Computed values

monoclinic HfO2 [P21/c], Si on Hf's site next to W on Hf's site, charge 0, spin 1, about C1 symmetry, nucleus: W with 7 O at 2.03 to 2.36 Å, part of the defect and with the most spin by hybrid DFT (HSE06) (remark: transition-metal guests' couplings missed their lab check; much of the isotropic part may be the PAW potential's error; the PAW potential made test molecules' isotropic parts too large; the orbital term is left out, and may be large; the isotropic part lacks core polarization; in a test radical the isotropic part was over 25% off the all-electron value) -> ¹⁸³W hyperfine tensor principal value of smallest magnitude -124 MHz, ¹⁸³W hyperfine tensor principal value of intermediate magnitude -154 MHz, ¹⁸³W principal hyperfine coupling constant of largest magnitude -170 MHz